Computed values

When a (11-20)-oriented film of ordered Ga0.5Al0.5N (about 8 Å thick, with boron in place of the outermost gallium) is calculated with LDA, the ionization energy is 5.45 eV.
When the (001) face of monoclinic FNZr in P2_1/c, no. 14 (film 7.9 angstroms in thickness) is calculated with GGA-PBEsol, the ionization energy is 2.99 eV.
We ran GGA-PBEsol on the (110) face of rocksalt BaS in Fm-3m, no. 225 (film 20.2 angstroms in thickness) and found that its ionization energy is 3.86 eV. In experiments on BaS (cubic, Fm-3m), the ionisation energy is 4.9 eV (298 K, photoelectric threshold).
When the (110) face of chalcopyrite AlCuTe2 (film 8.5 angstroms in thickness) is calculated with GGA-PBEsol, the ionization energy is 5.05 eV.